First-principles data

r2SCAN+rVV10 gives GeZr2S3Se3 in No. 156 (remark: doubtful: the gap is so narrow that the bands may be crossed or inverted) a calculated energy band gap of 0.1 eV.
mBJ gives Si2GeSn in Fmm2 (at 3 GPa) a calculated energy band gap of 0.4 eV.
r²SCAN predicts that potassium silver selenide (KAgSe) in No. 129 (+1.8% shear deformation between [001] and [110]) has a calculated energy band gap of 0.9 eV.
HSE gives LuBS3 in No. 12 (in the LaBS3 lattice) a calculated energy band gap of 2.9 eV.
HSE predicts that cadmium selenide in No. 194 has a calculated energy band gap of 0.8 eV. Experimentally, CdSe (hexagonal, P63mc) has a band gap of 1.7 eV.
r²SCAN gives intermetallic MgZrFe4 in No. 216 a calculated energy band gap of 0.0 eV.
DD-RSH-CAM predicts that ZnCd2C3N6 in No. 12 (under biaxial strain of -1% in the (010) plane) has a calculated energy band gap of 4.6 eV.
r²SCAN gives zirconium titanium oxide (Zr3TiO8) in No. 215 (under biaxial strain of +0.8% in the (001) plane) a calculated energy band gap of 3.9 eV.
vdW-DF3-opt1 predicts that chromium tetraboride in No. 71 has a calculated energy band gap of 0.0 eV.
optB86b-vdW gives silver metaborate in No. 12 a calculated energy band gap of 1.8 eV.
HSE gives MgCl2 in I-42d a calculated energy band gap of 6.8 eV. As measured, MgCl2 (R-3m) has a band gap of 9.2 eV.
r²SCAN gives rock-salt CaO in Fm-3m a calculated energy band gap of 4.2 eV. When it is measured, the band gap is 7.0 eV.